hexagonal MoReSe4 in P-6m2 / LAK / density of states N(E) averaged over approximately EF ± 0.2 eV 0.535 states/eV per atom
hexagonal AgIn in P-6m2, +2% [11-20] uniaxial strain / DFT (LDA) / density of states N(E) averaged over approximately EF ± 0.2 eV 0.283 states/eV per atom / elastic strain energy 1.186 meV/atom / axial stress under uniaxial loading (tensile positive) 0.925 GPa
tetragonal Fe2Co3Au3 in P-4m2, lattice parameters set to Fe2Co3Cu3 values / DFT (PBEsol) (remark: doubtful: the k-mesh, or the interpolation on it, may be too coarse) / density of states N(E) averaged over approximately EF ± 0.2 eV 0.767 states/eV per atom / spin polarisation in the vicinity of the Fermi level -63.81 %
tetragonal caesium superoxide, ε_biax = +1% in the (001) plane / SCAN / density of states N(E) averaged over approximately EF ± 0.2 eV 2.303 states/eV per atom / mean carrier speed at the Fermi energy 0.926 10⁵ m/s / elastic strain energy 0.519 meV/atom / average in-plane normal stress (+ tensile, − compressive) 0.597 GPa
trigonal Ba2HfTiSe6 in P-3m1 / AM05 / density of states N(E) averaged over approximately EF ± 0.2 eV 0.281 states/eV per atom
Ti in Im-3m / DFT (PBE) / density of states N(E) averaged over approximately EF ± 0.2 eV 2.147 states/eV per atom / mean carrier speed at the Fermi energy 3.094 10⁵ m/s
tetragonal SrCaRu2O6 in I-42m / DFT (PBEsol) / density of states N(E) averaged over approximately EF ± 0.2 eV 0.591 states/eV per atom / spin polarisation in the vicinity of the Fermi level -20.13 %
cubic CoZnAl in F-43m / DFT (PBE) / density of states N(E) averaged over approximately EF ± 0.2 eV 0.546 states/eV per atom / mean carrier speed at the Fermi energy 5.592 10⁵ m/s / Hill shear modulus 27.94 GPa / VRH-averaged elastic modulus E 77.52 GPa / elastic stiffness c11 163.3 GPa / elastic stiffness c12 90.31 GPa
orthorhombic platinum monosilicide / DFT (r2SCAN) / density of states N(E) averaged over approximately EF ± 0.2 eV 0.229 states/eV per atom
hexagonal NiCuSn2 in P-6m2 / DFT (PBE) / density of states N(E) averaged over approximately EF ± 0.2 eV 0.400 states/eV per atom
orthorhombic HfTaSi4 in F222 / SCAN / density of states N(E) averaged over approximately EF ± 0.2 eV 0.204 states/eV per atom
AgCuAl2 in Cm, +1.6% uniaxial strain along [001], other dimensions held / DFT (PBE) / density of states N(E) averaged over approximately EF ± 0.2 eV 0.336 states/eV per atom / mean carrier speed at the Fermi energy 9.819 10⁵ m/s / elastic strain energy 1.920 meV/atom / axial stress under uniaxial loading (tensile positive) 2.401 GPa
niobium(IV) telluride, 2D sheet / DFT (LDA) (remark: doubtful) / density of states N(E) averaged over approximately EF ± 0.2 eV 0.739 states/eV per atom
trigonal Pd3AuSn2 in P-3m1, -1% [1-100] uniaxial strain / PW91 / density of states N(E) averaged over approximately EF ± 0.2 eV 0.320 states/eV per atom / elastic strain energy 0.402 meV/atom / axial stress under uniaxial loading (tensile positive) -0.692 GPa
orthorhombic Pd2Au in Cmcm, at a pressure of 2 GPa / DFT (PBEsol) / density of states N(E) averaged over approximately EF ± 0.2 eV 1.239 states/eV per atom
cubic ordered Hf0.75Zr0.25N in Pm-3m / DFT (PBEsol) / density of states N(E) averaged over approximately EF ± 0.2 eV 0.304 states/eV per atom
rhombohedral ordered Hf0.8Zr0.2C in R-3m, ε_biax = -1.5% in the (0001) plane / DFT (PBE) / density of states N(E) averaged over approximately EF ± 0.2 eV 0.141 states/eV per atom
cubic RuCoAl2 in Fm-3m / DFT (r2SCAN) / density of states N(E) averaged over approximately EF ± 0.2 eV 0.372 states/eV per atom / mean carrier speed at the Fermi energy 6.170 10⁵ m/s
Sn4C3Ge in P3m1, -1.5% uniaxial strain along [0001] / r2SCAN+rVV10 / density of states N(E) averaged over approximately EF ± 0.2 eV 0.159 states/eV per atom
TiMoN2 in P-3m1, on the lattice of ZrMoN2 / DFT (PBEsol) / density of states N(E) averaged over approximately EF ± 0.2 eV 0.334 states/eV per atom / mean carrier speed at the Fermi energy 3.059 10⁵ m/s
MgAlCH in P4/mmm, +0.75% uniaxial strain along [110] / PBE+D3 / density of states N(E) averaged over approximately EF ± 0.2 eV 0.104 states/eV per atom / elastic strain energy 0.210 meV/atom / axial stress under uniaxial loading (tensile positive) 1.093 GPa
orthorhombic Hf3P2Se2S in Amm2, at a pressure of 6 GPa / DFT (PBE) / density of states N(E) averaged over approximately EF ± 0.2 eV 0.177 states/eV per atom
tetragonal Mn2Pd3Ni3 in P-4m2 / DFT (PBEsol) / density of states N(E) averaged over approximately EF ± 0.2 eV 0.931 states/eV per atom / spin polarisation in the vicinity of the Fermi level -24.22 % / largest on-site spin moment 3.688 Bohr magnetons
tetragonal SrMnPb2 in I4/mmm / PW91 (remark: not the ground state) / density of states N(E) averaged over approximately EF ± 0.2 eV 0.794 states/eV per atom / spin polarisation in the vicinity of the Fermi level -15.29 % / largest on-site spin moment 3.835 Bohr magnetons
orthorhombic ScNbGa2Sb2 in Amm2, ε_biax = +2.4% in the (001) plane / DFT (PBE) / density of states N(E) averaged over approximately EF ± 0.2 eV 0.374 states/eV per atom
orthorhombic Cu6AlBi in Pmm2 / AM05 / density of states N(E) averaged over approximately EF ± 0.2 eV 0.283 states/eV per atom
tetragonal Li2MnCoP2 in P-4m2, ε_biax = +1% in the (001) plane / PBE+rVV10L / density of states N(E) averaged over approximately EF ± 0.2 eV 0.537 states/eV per atom / elastic strain energy 1.454 meV/atom / average in-plane normal stress (+ tensile, − compressive) 1.764 GPa
β-strontium disilicide, ε_biax = -3% in the (110) plane / RPBE / density of states N(E) averaged over approximately EF ± 0.2 eV 0.314 states/eV per atom / elastic strain energy 17.39 meV/atom / average in-plane normal stress (+ tensile, − compressive) -4.131 GPa
monoclinic AgInCuSn in Pm, -1% [001] uniaxial strain / DFT (LDA) / density of states N(E) averaged over approximately EF ± 0.2 eV 0.346 states/eV per atom
trigonal GaAlNAs in P3m1, +2.4% [11-20] uniaxial strain / DFT (PBEsol) / density of states N(E) averaged over approximately EF ± 0.2 eV 0.092 states/eV per atom / elastic strain energy 3.188 meV/atom / axial stress under uniaxial loading (tensile positive) 2.878 GPa
tetragonal ordered In0.5Ga0.5Se in P4/mmm, ε_biax = +4.5% in the (001) plane / vdW-DF-cx / density of states N(E) averaged over approximately EF ± 0.2 eV 0.408 states/eV per atom / average in-plane normal stress (+ tensile, − compressive) 3.542 GPa
hexagonal carborundum in P63/mmc / r2SCAN+rVV10 / density of states N(E) averaged over approximately EF ± 0.2 eV 0.082 states/eV per atom